DFT results

- reduced-density amorphous InGaZnO<sub>4</sub> (ρ = 5.24 g cm⁻³), O atom (bonded to 2 Ga and 2 Zn at 1.85 to 2.13 Å), sample 4, generated by quenching, no defect introduced: HSE06 on r2SCAN geometries (remark: such values missed their lab check; a learned potential made the glass) ¹⁷O QCC (C_Q) 3.33 MHz